1. amorphous SiO₂ surface with an OH density of 4.1 nm⁻², etch step (*O)SiF3 + HF(g) + HF(g) → *OH + HF(g) + SiF4(g) (HF breaking the last Si-O back bond, with a second HF as the proton's relay; once the site has reacted with 1 HF), reactant-state bonds at one Si centre: r(Si–F) = 1.56/1.57/1.57 Å, r(Si–O) = 1.59 Å, cell area = 1.45 nm²: transition-state theory on ωB97M-V//r2SCAN+rVV10 (remark: r2SCAN+rVV10 missed its lab check on barriers; one patch of a glass that a learned potential made; one site of one small amorphous model; the surface is metastable, as it has a lower form) log10(k/s⁻¹) from the adsorbed state at 25 °C -10.4, log10(k/s⁻¹) from the adsorbed state at 250 °C -0.8, log10(k/s⁻¹) from the adsorbed state at 600 °C 4.2
2. amorphous In-Ga oxide (In:Ga = 1:2), O atom (neighbours Ga at 1.96 Å (which has 5 O), Ga at 2.02 Å (5 O), In at 2.14 Å (5 O), Ga at 2.24 Å (6 O)), defect-free, quenched sample 1: HSE06 ΔSCF on r2SCAN geometries (remark: not checked against measurements; a learned potential made the glass) O 1s BE shift vs. mean O BE of the defect-free film 0.48 eV